Formula, Space group, System, Method, Result
wurtzite indium nitride, -, "-4.5% biaxial strain in (10-10), no Poisson relaxation", PET-OMAD-S (machine-learned potential), elastic strain energy 63.97 meV atom⁻¹; mean in-plane stress (negative in compression) -16.11 GPa
ordered CuIn₀.₅Al₀.₅S₀.₅Se₁.₅, "P1, #1", -, MACE-MPA-0+D3(BJ) (machine-learned potential), bulk modulus 68 GPa